DFT results

DFT (r2SCAN) predicts that CsAgTeF6 (P1, no. 1) has a mean Bader basin volume (Cs) of 35.0 Å³, a mean Bader basin volume (Ag) of 25.4 Å³, a mean Bader basin volume (Te) of 16.1 Å³ and a mean Bader basin volume (F) of 15.9 Å³. DFT (r2SCAN) predicts that CrCo3Ni (P-1, no. 2) has a mean Bader basin volume (Cr) of 10.0 Å³, a mean Bader basin volume (Co) of 11.3 Å³ and a mean Bader basin volume (Ni) of 11.3 Å³. DFT (r2SCAN) gives Sr2Pd6GaP (R-3m, no. 166) a mean Bader basin volume (Sr) of 19.9 Å³, a mean Bader basin volume (Pd) of 22.3 Å³, a mean Bader basin volume (Ga) of 15.1 Å³ and a mean Bader basin volume (P) of 14.8 Å³. DFT (r2SCAN) gives Sc5Au2Si2 (Cmce, no. 64) a mean Bader basin volume (Sc) of 11.7 Å³, a mean Bader basin volume (Au) of 33.1 Å³ and a mean Bader basin volume (Si) of 27.0 Å³. r²SCAN+rVV10 predicts that WZ InAs has a mean Bader basin volume (In) of 23.4 Å³ and a mean Bader basin volume (As) of 32.9 Å³. r²SCAN+rVV10 gives CaBi2 (Cmcm) a mean Bader basin volume (Ca) of 15.4 Å³ and a mean Bader basin volume (Bi) of 38.1 Å³. DFT (r2SCAN) predicts that Rh3ZnC (Pm-3m, no. 221) has a mean Bader basin volume (Rh) of 15.1 Å³, a mean Bader basin volume (Zn) of 11.9 Å³ and a mean Bader basin volume (C) of 6.8 Å³. r²SCAN+rVV10 gives Ce4RuAt5 (C2/m, no. 12) a mean Bader basin volume (Ce) of 24.6 Å³, a mean Bader basin volume (Ru) of 33.5 Å³ and a mean Bader basin volume (At) of 51.2 Å³.